Simulation summary

crystal; system; functional; remark; result
aqueous cleavage of the Si-O bond of Si(CH2SiH3)(OH)2-OSiH3 (a cluster model of a low-k film or a silane's monolayer) by HF; 3 added explicit waters, c(etchant) = 1 mol/L, along the associative path; LC-ωPBE-D3(BJ)/SMD//B3LYP-D4; "this method missed its lab check; in ωB97M-V/SMD it lies below a neighboring minimum, so is no barrier from that side"; "Gibbs energy ΔG of transition state 2 (transfer of hydrogen) relative to the infinitely separated reactants at 25 °C 51.8 kJ mol⁻¹; ΔG‡ for Si-O bond cleavage via TS3 measured from the separated reactants at 25 °C 48.3 kJ mol⁻¹"
aqueous reaction of water with the SiO2 model cluster Si(OSiH3)2(OH)-OSiH3 that breaks the Si–O bond; 3 additional explicit water molecules, pure water, associative mechanism; DLPNO-CCSD(T)/CBS//B3LYP-D4 plus ωB97M-V/SMD solvation; "this method missed its lab check; in ωB97M-V/SMD it lies below a neighboring minimum, so is no barrier from that side"; "Gibbs energy ΔG of transition state 2 (transfer of hydrogen) relative to the infinitely separated reactants at 25 °C 89.5 kJ mol⁻¹; Gibbs free energy of TS3 (H transfer) relative to the separated reactants at 25 °C 84.7 kJ mol⁻¹"
the aqueous cleavage of the Zr-N bond of Zr(OH)3-NHZr(OH)3 (a cluster model of the oxidised surface of a nitride of Zr) by HF with H3O⁺; 3 further explicit waters, etchant at 1 mol/L, its parts already together, a path on which the metal first binds the new group; ωB97M-V/C-PCM//B3LYP-D4; "this method missed its lab check; no saddle was found, so a constrained structure stands in for it; includes the metal's uptake of water; the metal may hold too few waters; forms with a further bridge, which can be much lower, were left out"; Gibbs free energy change ΔG on going from the separated reactants to the second TS (Zr–N scission) at 25 °C -207.7 kJ mol⁻¹
the aqueous cleavage of the Ge-Si bond of Ge(OSiH3)(SiH3)2-SiH3 (a cluster model of SiGe under its native oxide) by OH⁻; 3 further explicit waters, etchant at 1 mol/L, associative path; LC-ωPBE-D3(BJ)/SMD//B3LYP-D4; "this method missed its lab check; no saddle was found, so a constrained structure stands in for it"; Gibbs free energy change ΔG on going from the separated reactants to the second TS (Ge–Si scission) at 25 °C 115.8 kJ mol⁻¹
aqueous cleavage of the Si-Si bond of Si(BH3⁻)(SiH3)(OH)-SiH3 (a cluster model of silicon with boron) by OH⁻; 3 added explicit waters, c(etchant) = 1 mol/L, along the associative path; r2SCAN-D4/SMD//B3LYP-D4; "this method missed its lab check; in ωB97M-V/SMD it lies below a neighboring minimum, so is no barrier from that side; continuum solvation is poor at so high a charge"; ΔG‡ of TS2 (Si–Si scission, 25 °C) measured from the separated reactants 70.4 kJ mol⁻¹
aqueous Si-F bond hydrolysis in the fluorinated SiO2 cluster model Si(OSiH3)2(OH)-F with HF assistance; 3 added explicit waters, c(etchant) = 1 mol/L, along the associative path; PBE0-D3(BJ)/SMD//B3LYP-D4; "this method missed its lab check; in ωB97M-V/SMD it lies below a neighboring minimum, so is no barrier from that side"; Gibbs energy ΔG of transition state 2 (transfer of hydrogen) relative to the infinitely separated reactants at 25 °C 56.5 kJ mol⁻¹
the aqueous cleavage of the Ga-P bond of Ga(OH)2(H2O)-PH2 (a cluster model of GaP) by OH⁻; 3 further explicit waters, etchant at 1 mol/L, hydrolysis; r2SCAN-D4/SMD//B3LYP-D4; "this method missed its lab check; in ωB97M-V/SMD it lies below a neighboring minimum, so is no barrier from that side; includes the metal's uptake of water; the metal may hold too few waters"; Gibbs energy ΔG of transition state 2 (transfer of hydrogen) relative to the infinitely separated reactants at 25 °C 1.6 kJ mol⁻¹
hydrolysis of the Si–Cl bond of SiCl2(OH)-Cl in water; 3 additional explicit water molecules, pure water, associative mechanism; DLPNO-CCSD(T)/CBS//B3LYP-D4 plus ωB97M-V/SMD solvation; "this method missed its lab check; in ωB97M-V/SMD it lies below a neighboring minimum, so is no barrier from that side"; Gibbs energy ΔG of transition state 2 (transfer of hydrogen) relative to the infinitely separated reactants at 25 °C 22.5 kJ mol⁻¹
wet-etch step in which aqueous F⁻ breaks the Si-Sn bond of the SiGeSn cluster model SiH3-SnH3; 3 added explicit waters, c(etchant) = 1 mol/L, along the associative path; PBE0-D3(BJ)/SMD//B3LYP-D4; "this method missed its lab check; no saddle was found, so a constrained structure stands in for it"; "Gibbs free energy change ΔG on going from the separated reactants to the second TS (Si–Sn scission) at 25 °C 48.3 kJ mol⁻¹; TS3 free energy referenced to the free reactants (Si-O bond making, 25 °C) 39.7 kJ mol⁻¹"
the aqueous cleavage of the Si-Ge bond of SiH2(OH)-Ge(SiH3)3 (a cluster model of SiGe) by HF; 3 further explicit waters, etchant at 1 mol/L, associative path; ωB97M-V/SMD//B3LYP-D4; "this method missed its lab check; in ωB97M-V/SMD it lies below a neighboring minimum, so is no barrier from that side; the vibrations don't confirm a saddle"; Gibbs free energy change ΔG on going from the separated reactants to the second TS (Si–Ge scission) at 25 °C 39.9 kJ mol⁻¹
aqueous reaction of water with the SiGe model cluster Ge(OH)2F-SiH3 that breaks the Ge–Si bond; 3 additional explicit water molecules, pure water, associative mechanism; r2SCAN-D4/SMD//B3LYP-D4; "this method missed its lab check; in ωB97M-V/SMD it lies below a neighboring minimum, so is no barrier from that side"; Gibbs free energy change ΔG on going from the separated reactants to the second TS (Ge–Si scission) at 25 °C 165.3 kJ mol⁻¹
rupture of the Si–N linkage upon HF2⁻ attack on Si(NH2)2(OH)–N(SiH3)2 (a molecular model of silicon nitride) in aqueous media; 3 added explicit waters, c(etchant) = 1 mol/L, along the associative path; LC-ωPBE-D3(BJ)/SMD//B3LYP-D4; "this method missed its lab check; in ωB97M-V/SMD it lies below a neighboring minimum, so is no barrier from that side"; ΔG(TS2, 2 H transfers) vs. separated reactants at 25 °C 23.1 kJ mol⁻¹
the aqueous cleavage of the Si-N bond of Si(OPO(OH)2)(OH)2-NHSiH3 (a cluster model of nitride in phosphoric acid) by water (helped by H3PO4); 3 further explicit waters, etchant at 1 mol/L, associative path; LC-ωPBE-D3(BJ)/SMD//B3LYP-D4; "this method missed its lab check; in ωB97M-V/SMD it lies below a neighboring minimum, so is no barrier from that side"; Gibbs energy ΔG of transition state 2 (transfer of hydrogen) relative to the infinitely separated reactants at 25 °C -13.6 kJ mol⁻¹
Si-H bond cleavage in Si(SiH3)3-H (Si cluster model) by aqueous NH3; 3 extra explicit H2O, [etchant] = 1 M, direct route, no adduct; ωB97M-V/C-PCM//B3LYP-D4; "this method missed its lab check; in ωB97M-V/SMD it lies below a neighboring minimum, so is no barrier from that side"; Gibbs energy ΔG of transition state 2 (transfer of hydrogen) relative to the infinitely separated reactants at 25 °C 165.0 kJ mol⁻¹
H3PO4-induced Si–O bond scission in Si(CH3)(OH)2–OH (low-k OSG cluster model) in water; 3 added explicit waters, c(etchant) = 1 mol/L, along the associative path; r2SCAN-D4/SMD//B3LYP-D4; "this method missed its lab check; in ωB97M-V/SMD it lies below a neighboring minimum, so is no barrier from that side"; Gibbs free energy change ΔG on going from the separated reactants to the second TS (Si–O scission) at 25 °C 57.7 kJ mol⁻¹
the aqueous cleavage of the Si-N bond of Si(NH2)3-NHSi(NH2)3 (a cluster model of silicon nitride) by water (helped by H3PO4); 3 further explicit waters, etchant at 1 mol/L, associative path; ωB97M-V/SMD//B3LYP-D4; "this method missed its lab check; in ωB97M-V/SMD it lies below a neighboring minimum, so is no barrier from that side"; Gibbs energy ΔG of transition state 2 (transfer of hydrogen) relative to the infinitely separated reactants at 25 °C -31.8 kJ mol⁻¹
aqueous cleavage of the B-O bond of [B(OH)F2-OSiH3]⁻ (a cluster model of borosilicate glass) by HF; dissociative route in 1 M etchant with 3 extra explicit solvent waters; DLPNO-CCSD(T)/CBS//B3LYP-D4 plus ωB97M-V/SMD solvation; "this method missed its lab check; no saddle was found, so a constrained structure stands in for it"; Gibbs free energy change ΔG on going from the separated reactants to the second TS (B–F bond formation) at 25 °C 75.2 kJ mol⁻¹
the aqueous cleavage of the Si-N bond of Si(OH)2-NH in the ring Si(OH)2NH(SiH2NH)2 (a cluster model of silicon nitride) by water (helped by H3PO4); 3 further explicit waters, etchant at 1 mol/L, associative path; ωB97M-V/C-PCM//B3LYP-D4; "this method missed its lab check; in ωB97M-V/SMD it lies below a neighboring minimum, so is no barrier from that side"; Gibbs energy ΔG of transition state 2 (transfer of hydrogen) relative to the infinitely separated reactants at 25 °C 19.6 kJ mol⁻¹
aqueous Si-N acid hydrolysis of SiF3-NH2 (SiN cluster model) with H3O⁺; 3 added explicit waters, c(etchant) = 1 mol/L, along the associative path; LC-ωPBE-D3(BJ)/SMD//B3LYP-D4; "this method missed its lab check; in ωB97M-V/SMD it lies below a neighboring minimum, so is no barrier from that side; probably too high, as the hydronium must stay beside the bond"; Gibbs energy ΔG of transition state 2 (transfer of hydrogen) relative to the infinitely separated reactants at 25 °C 31.1 kJ mol⁻¹
aqueous-phase reaction of HF with GeH2(GeH3)–OH (germanium cluster model) that breaks the Ge–O bond; 3 added explicit waters, c(etchant) = 1 mol/L, along the associative path; ωB97M-V/SMD//B3LYP-D4; "this method missed its lab check; no saddle was found, so a constrained structure stands in for it"; Gibbs free energy change ΔG on going from the separated reactants to the second TS (Ge–O scission) at 25 °C 13.1 kJ mol⁻¹
Si–Si bond cleavage by aqueous HF2⁻ at the (100)-like SiH(OH)-Si edge site of the H-terminated Si10 cage cluster; 3 added explicit waters, c(etchant) = 1 mol/L, along the associative path; r2SCAN-D4/SMD//B3LYP-D4; "this method missed its lab check; the vibrations don't confirm a saddle"; ΔG‡ of TS2 (Si–Si scission, 25 °C) measured from the separated reactants 51.1 kJ mol⁻¹
aqueous-phase Ge–Si bond scission by HF + H3O⁺ in the SiGe model cluster Ge(SiH3)(OH)2-SiH3; 3 more waters included explicitly, 1 mol dm⁻³ etchant with its components already associated, proceeds associatively; ωB97M-V/SMD//B3LYP-D4; "this method missed its lab check; in ωB97M-V/SMD it lies below a neighboring minimum, so is no barrier from that side"; "Gibbs free energy ΔG at 25 °C of the second transition state, in which the Ge–Si bond breaks and H is transferred, referenced to infinitely separated reactants 157.6 kJ mol⁻¹; Gibbs free energy of TS3 (2 H transfers) relative to the separated reactants at 25 °C 155.9 kJ mol⁻¹"
aqueous-phase silicon–nitrogen bond hydrolysis assisted by H3PO4 in silicon nitride modeled as the Si(OH)3-NHSi(OH)3 cluster; 3 added explicit waters, c(etchant) = 1 mol/L, along the associative path; PBE0-D3(BJ)/SMD//B3LYP-D4; "this method missed its lab check; a structure keeps a stray imaginary mode"; Gibbs free energy ΔG at 25 °C of the second transition state, in which the Si–N bond breaks and H is transferred, referenced to infinitely separated reactants 34.0 kJ mol⁻¹
the aqueous cleavage of the Si-O bond of SiH2(OH)-OSiH3 (a cluster model of hydrogen silsesquioxane) by F⁻; 3 further explicit waters, etchant at 1 mol/L, associative path; ωB97M-V/SMD//B3LYP-D4; "this method missed its lab check; no saddle was found, so a constrained structure stands in for it"; Gibbs free energy change ΔG on going from the separated reactants to the second TS (Si–O scission) at 25 °C 63.0 kJ mol⁻¹